Calculated properties

Calculations on cubic SnTiMg4O8 (F-43m, cubic) (+4.5% shear strain between [110] and [001]) with CHGNet 0.3.0 (machine-learned potential) yield a ΔE vs. the undeformed cell of 3.893 meV/atom and a shearing stress of 2.602 GPa. Calculations on orthorhombic Hg2CdTe3 (Imm2, orthorhombic) (+2.4% biaxial strain in the (001) plane) with DFT-PBEsol yield a ΔE vs. the undeformed cell of 4.389 meV/atom and an average in-plane normal stress (+ tensile, − compressive) of 0.874 GPa. Calculations on tetragonal SnInAg6 (P4/mmm, tetragonal) (-1.5% biaxial strain in the (001) plane) with PET-OMat-S (machine-learned potential) yield a ΔE vs. the undeformed cell of 1.035 meV/atom and an average in-plane normal stress (+ tensile, − compressive) of -0.745 GPa. With DFT (LDA), we obtain for CuPt-type In0.5Al0.5P (+1.5% uniaxial strain along [11-20]) (remark: doubtful: it includes the strain energy of another functional's geometry) a ΔE vs. the undeformed cell of 5.487 meV/atom.